Formula & Space group & Functional & Volume per atom [Å³/atom] \\
\hline
N5 Y4 Zr1 & C2/m & r2SCAN & 14.0 \\